DFT results

Compound; Symmetry; Case; Theory; Remark; Result
BaCu3S3; R-3; -; hybrid DFT (HSE06); -; density of states within about 0.4 eV of the Fermi level 0.492 states/eV per atom
Pd3Au2Al; Cmmm; (010) surface, 18.6 Å film; DFT (LDA); doubtful: it includes the strain energy of another functional's geometry; surface energy 2.02 J/m2
CrMo3C2N2; No. 156; -; hybrid DFT (HSE06); -; density of states within about 0.2 eV of the Fermi level 0.295 states/eV per atom
Hf4ZrCo5; No. 123; (101) slab, 9.2-Å-thick slab; DFT-PBEsol; -; work function 4.03 eV
Ga2NP; No. 26; (110) slab, 12.1-Å-thick slab; hybrid DFT (HSE06); -; "mean distance to the nearest neighbour 2.020 Å; distance between the film's outermost nuclei 10.98 Å; shortest distance between two atoms 1.815 Å"
1T'-tantalum ditelluride; -; I_Te (site 2 of 3), substitution level 1/18; r2SCAN+D3(BJ); doubtful: the cells may differ in a second way, such as a distortion that only some of them made, so their differences needn't come from the stated change; "lattice constant a 15.12 Å; lattice constant b 3.667 Å; lattice constant c 9.457 Å; change in volume per atom 1.921 %"
TiZn6; No. 166; (0001) slab, 20.7-Å-thick slab; BEEF-vdW; -; work function 4.12 eV
USb2O6; No. 12; neutral V_O (next to 1 U), 36-atom simulation cell, with respect to the elemental phases; MS-PBEl; doubtful: it includes the strain energy of another functional's geometry; formation energy 3.86 eV
SrMg2Zn2In2; No. 166; (11-20) slab, 11.5-Å-thick slab; DFT (r2SCAN); -; surface energy 0.78 J/m2
Y7Pt2Se2; No. 44; -; optB88-vdW; -; density of states within about 0.4 eV of the Fermi level 0.837 states/eV per atom
KScIn2Br6; No. 146; Cd_In (site 2 of 2), substitution level 1/6; DFT (r2SCAN); -; substitution energy 0.99 eV
AcZn2VN4; No. 121; (100) slab, 13.4-Å-thick slab; BEEF-vdW; -; theoretical smallest direct gap 0.822 eV
SrCuCl4; No. 140; -; DFT-PBEsol; -; "reflectance at 589 nm 11.71 %; refractive index at 589 nm 1.915; extinction coefficient at 589 nm 0.422; refractive index at 193 nm 2.582; extinction coefficient at 193 nm 0.638"
YAuCuSi2; No. 119; -; DFT-PBEsol; -; volume 16.6 Å³/atom
In3NPAs; No. 8; S_P (site 1 of 2), substitution level 1/6; hybrid DFT (HSE06); doubtful: it includes the strain energy of another functional's geometry; substitution energy -0.34 eV
K4ZnSb2; No. 166; (10-10) slab, 5.1-Å-thick slab; DFT-PBEsol; -; electron affinity 1.58 eV